First-principles data

formula; case; theory; remark; result
near-interface V_Ge for HfO₂/SiO₂ on Si₀.₇₅Ge₀.₂₅(001) with the in-plane lattice constant of Si; 1.7 Å into the Si0.75Ge0.25 from interface 4, the lower (001) face of Si0.75Ge0.25 against SiO2, at a site bonded to 4 Si, Fermi level at the VBM of Si0.75Ge0.25, against Ge; HISS; "one site in one model; the defect moves or rebonds away from this site; not checked against measurements"; "formation energy (charge +1) 2.24 eV; formation energy (charge -2) 4.43 eV"
CH2C(O)CC(CH)O adsorbed on Ir(211) precovered with 3.7 O per nm²; 1.09 nm² cell; r2SCAN+rVV10//rev-vdW-DF2; the same calculation in rev-vdW-DF2 missed its lab check on clean surfaces; "formation energy (against CH4(g), H2O(g) and H2(g)) 6.61 eV; change in adsorption energy from the clean surface (positive if weaker) 1.17 eV"
Al(C2H5)(dmap) adsorbed on Al/Cu-terminated θ-CuAl2(101); dmap: 1-dimethylamino-2-propoxide; optB88-vdW//rev-vdW-DF2; the same calculation in rev-vdW-DF2 missed its lab check; formation energy (against Al(s), CH4(g), H2O(g), NH3(g) and H2(g)) 2.49 eV
single F-for-O substitution in an amorphous oxide with cation composition In:Ga:Zn = 1:3:2; mean over sites, Fermi level at the conduction band minimum, against ½F2 and ½O2; r2SCAN meta-GGA; "a learned potential made the glass; not checked against measurements"; formation energy (charge +1) -0.57 eV
Ga-on-Al substitution close to the Al₂O₃/GaN(0001) heterointerface; 2.8 Å into the amorphous Al2O3 from interface 1, the Ga face, (0001), of GaN against Al2O3, at a site bonded to 6 O, Fermi level at the VBM of GaN, against α-Ga and fcc Al; HISS; "one site in one model; a hybrid's energy for a metal is a doubtful reference; not checked against measurements"; formation energy (charge 0) 3.29 eV
(N₂)_i in a-InGaZnO₄ (270 K/ps quench); at a site beside a void where it rests at charge 0 as an N2 molecule, with N bonded to no metal, and N bonded to In at 2.52 Å, Fermi level at the conduction band minimum, against N2 gas; HISS; "a learned potential made the glass; not checked against measurements; without dispersion; one site in one model"; formation energy (charge 0) 0.99 eV
an N vacancy near the interface of Al2SiO5 on GaN(0001); 0.8 Å into the GaN from interface 2, the N face, (000-1), of GaN against Al2SiO5, at a site bonded to 3 Ga + 1 Si, Fermi level at the VBM of GaN, against N2 molecules; HISS; "one site in one model; includes a wider rearrangement of the stack; not checked against measurements"; "formation energy (charge +3) -2.76 eV; formation energy (charge +2) -1.59 eV; formation energy (charge +1) -0.51 eV; formation energy (charge 0) 3.37 eV"
atomic H adsorbed on Al/Ir-terminated IrAl(110) precovered with 7.8 CH3 per nm²; 1.02 nm² cell; rev-vdW-DF2; this method missed its lab check on clean surfaces; "formation energy (against H2(g)) -0.38 eV; change in adsorption energy from the clean surface (positive if weaker) 0.24 eV"
HCOO on I-precovered Mo(321) (5.4 I/nm²); 1.11 nm² cell; rev-vdW-DF2; "this method missed its lab check on clean surfaces; the layer rearranges into a higher form than its reference, and a lower one may exist"; "formation energy (against H2O(g), CH4(g) and H2(g)) 0.75 eV; change in adsorption energy from the clean surface (positive if weaker) 1.18 eV"
O interstitial near the interface of SiO₂ and Si₀.₇₅Ge₀.₂₅(001) strained to Si; 8.5 Å into the Si0.75Ge0.25 from interface 1, bonded to 2 Si at charge 0, Fermi level at the VBM of Si0.75Ge0.25, against O2 molecules; HISS; "one site in one model; not converged with the cell's size; not checked against measurements"; formation energy (charge 0) -3.03 eV
N on O's site near the interface of amorphous HfO2 on amorphous InGaZn4O7; 1.7 Å into the amorphous HfO2 from interface 2, at a site bonded to 3 Hf, Fermi level at the VBM of amorphous InGaZn4O7, against N2 molecules and O2 molecules; HSE06 hybrid DFT; "one site in one model; includes a wider rearrangement of the stack; not converged with the cell's size; not checked against measurements"; "formation energy (charge +5) -6.54 eV; formation energy (charge +4) -4.26 eV; formation energy (charge +3) -1.07 eV"
CHCHCHCHCCHCH on the Al/Cu-terminated η2-CuAl(001) surface, with a the longest and b the shortest cell axis; -; r2SCAN+rVV10//rev-vdW-DF2; the same calculation in rev-vdW-DF2 missed its lab check; formation energy (against CH4(g) and H2(g)) 9.26 eV
SiCl₃ adsorbed on Ni-terminated δ-Ni₂Si(100) (axes b < a < c) precovered with 13.4 Si per nm²; 1.05 nm² cell; RPBE//rev-vdW-DF2; "the same calculation in rev-vdW-DF2 missed its lab check on clean surfaces; the surface itself rearranges"; "formation energy (against HCl(g), SiH4(g) and H2(g)) -2.50 eV; change in adsorption energy from the clean surface (positive if weaker) 0.31 eV"
Al(CH₃)₂ adsorbed on F-precovered (17.2 nm⁻²) Al-terminated Al₃Ta(110); 1.4 nm² cell; rev-vdW-DF2; "this method missed its lab check on clean surfaces; the surface itself rearranges; the layer rearranges into a lower form than its reference; may include a further rebuilding of the surface; the layer is metastable"; formation energy (against Al(s), CH4(g) and H2(g)) 0.08 eV
V_Ga near the SiO₂/GaN interface on the polar faces of GaN; 3.9 Å into the GaN from interface 2, the N face, (000-1), of GaN against SiO2, at a site bonded to 4 N, Fermi level at the VBM of GaN, against α-Ga; HISS; "one site in one model; a hybrid's energy for a metal is a doubtful reference; not checked against measurements"; "formation energy (charge 0) 7.92 eV; formation energy (charge -1) 9.61 eV; formation energy (charge -2) 11.82 eV"
V_N near the a-Al₂O₃/a-Si₃N₄ interface; 3.1 Å into the amorphous Si3N4 from interface 2, at a site bonded to 3 Si, Fermi level at the VBM of amorphous Si3N4, against N2 molecules; HSE06 hybrid DFT; "one site in one model; not checked against measurements"; "formation energy (charge +3) 0.60 eV; formation energy (charge 0) 4.14 eV; formation energy (charge -1) 6.41 eV"
C₂H₅ on Rh(111) in the presence of preadsorbed EtCp (1.9 ligands/nm²); 1.57 nm² cell; RPBE//rev-vdW-DF2; the same calculation in rev-vdW-DF2 missed its lab check on clean surfaces; formation energy (against CH4(g) and H2(g)) 1.63 eV
CH₃C(CH₂)N/CoSi₂(111) (Si-terminated, Si precoverage 16.1 nm⁻²); 1.12 nm² cell; rev-vdW-DF2; this method missed its lab check on clean surfaces; "formation energy (against CH4(g), NH3(g) and H2(g)) 2.55 eV; change in adsorption energy from the clean surface (positive if weaker) 0.40 eV"
Co(CH3N(CH2)CH2CH2N(CH3)CH3) adsorbed on Al/Co-terminated CoAl(110) precovered with 4.4 AlCl per nm²; 0.91 nm² cell; rev-vdW-DF2; this method missed its lab check on clean surfaces; "formation energy (against Co(s), CH4(g), NH3(g) and H2(g)) 5.18 eV; change in adsorption energy from the clean surface (positive if weaker) -0.04 eV"
C₂H₅ on MeCp-covered Ru(0001) (MeCp coverage 1.9 nm⁻²); 1.59 nm² cell; RPBE//rev-vdW-DF2; the same calculation in rev-vdW-DF2 missed its lab check on clean surfaces; formation energy (against CH4(g) and H2(g)) 1.90 eV
fluorine interstitial (F_i) in a-In-Ga-Zn-O with In:Ga:Zn = 10:1:1; at a site where it rests at charge -1 as a fluoride ion, with F bonded to In at 2.04 Å, In at 2.08 Å, Fermi level at the conduction band minimum, against ½F2; HISS; "a learned potential made the glass; not checked against measurements; one site in one model"; formation energy (charge -1) -3.67 eV
interstitial C near the interface of amorphous Al2O3 on amorphous InGaZn4O7; 1.8 Å into the amorphous InGaZn4O7 from interface 1, bonded to 3 O at charge +4, bonded to 1 O + 2 Zn at charge 0, Fermi level at the VBM of amorphous InGaZn4O7, against graphite; HSE06 hybrid DFT; "one site in one model; not checked against measurements"; formation energy (charge +1) 2.02 eV
CHCHN adsorbate on NiAl(100), Al-terminated; -; rev-vdW-DF2; this method missed its lab check; formation energy (against CH4(g), NH3(g) and H2(g)) 0.96 eV
substitutional carbon defect (C_Si) near the SiO₂-on-SiC interface (4H polytype, (11̄00) plane); 2.1 Å into the 4H-SiC from interface 2, at a site bonded to 4 C, Fermi level at the VBM of 4H-SiC, against graphite and Si; HSE06 hybrid DFT; "one site in one model; not checked against measurements"; formation energy (charge 0) 3.44 eV
single F-for-O substitution in an amorphous oxide with cation composition In:Ga:Zn = 1:4:1; at an O site originally bonded to Ga at 1.81 Å, Ga at 1.93 Å, Ga at 1.94 Å, Fermi level at the conduction band minimum, against ½F2 and ½O2; r2SCAN meta-GGA; "a learned potential made the glass; not checked against measurements; one site in one model"; formation energy (charge +1) -0.53 eV
interstitial O in amorphous In-Ga-Zn oxide (In:Ga:Zn = 2:3:1); at a site where it rests at charge 0 as a peroxide ion, with O bonded to Ga at 2.09 Å, In at 2.26 Å, In at 2.42 Å, and O bonded to In at 2.18 Å, In at 2.28 Å, Fermi level at the conduction band minimum, against ½O2; HISS; "a learned potential made the glass; not checked against measurements, and a related check on crystals missed; a single hole may be bound too weakly; one site in one model; includes a lasting rearrangement of the glass; a lower form of another sort isn't counted"; formation energy (charge -1) -0.46 eV
SiN(C(CH₃)(NCH₃))(CH₃) on Ni/Si-terminated NiSi (010) in the b < a < c axis setting; -; optB88-vdW//rev-vdW-DF2; the same calculation in rev-vdW-DF2 missed its lab check; formation energy (against CH4(g), NH3(g), SiH4(g) and H2(g)) 2.18 eV
Pt on Si's site near the interface of pseudomorphic Si0.75Ge0.25 on Si(001); 2.1 Å into the Si0.75Ge0.25 from interface 1, at a site bonded to 4 Si, Fermi level at the VBM of Si0.75Ge0.25, against fcc Pt and Si; r2SCAN meta-GGA; "one site in one model; not checked against measurements"; "formation energy (charge +1) 0.26 eV; formation energy (charge 0) 0.20 eV; formation energy (charge -1) 0.66 eV; formation energy (charge -2) 1.36 eV"
O interstitial near the Al₂O₃–Ge(001) interface; 6.7 Å into the Ge from interface 2, the lower (001) face of Ge against Al2O3, bonded to 2 Ge at charge 0, Fermi level at the VBM of Ge, against O2 molecules; r2SCAN meta-GGA; "one site in one model; not converged with the cell's size; not checked against measurements"; formation energy (charge 0) -1.64 eV
SiH₂CH₃ adsorbed on a Co/Si-terminated CoSi(100) slab already carrying 3.2 Me-amd per nm²; 1.56 nm² cell, Me-amd: N,N'-dimethylacetamidinate; optB88-vdW//rev-vdW-DF2; "the same calculation in rev-vdW-DF2 missed its lab check on clean surfaces; the layer has a lower arrangement that the search missed"; formation energy (against CH4(g), SiH4(g) and H2(g)) -0.12 eV
H interstitial near the interface of fully strained Al₀.₂₅Ga₀.₇₅As on GaAs(001); 5.7 Å into the GaAs from interface 1, bonded to 1 As + 1 Ga at charge +1, bonded to 1 Ga at charge -1, Fermi level at the VBM of GaAs, against H2 molecules; r2SCAN meta-GGA; "one site in one model; its depth differs with its charge; not checked against measurements"; formation energy (charge -1) 2.17 eV
near-interfacial V_Ge center in a SiO₂-on-Ge(001) stack; 2.0 Å into the Ge from interface 1, at a site bonded to 4 Ge, Fermi level at the VBM of Ge, against Ge; r2SCAN meta-GGA; "one site in one model; not converged with the cell's size; not checked against measurements"; "formation energy (charge 0) 2.40 eV; formation energy (charge -1) 2.34 eV; formation energy (charge -2) 2.28 eV; formation energy (charge -3) 3.07 eV; formation energy (charge -4) 4.73 eV"